Mn9O10 (space group P2), transition: Curie; r2SCAN linear response; Curie-Weiss temperature from linear response: -947 K